Calculated properties

## Si: silicon with 1 B and 3 N added, and 3 Si removed, structure a7d4b9
PBEsol results
energy difference ΔE with respect to the starting configuration: 1.15 eV